DFT results

r²SCAN predicts that barium strontium vanadium oxide (Ba2SrV2O8) (space group R-3m) has a bulk modulus of 82 GPa. r2SCAN+rVV10 predicts that C12H26N2O10 (space group P-1) has a bulk modulus of 21 GPa.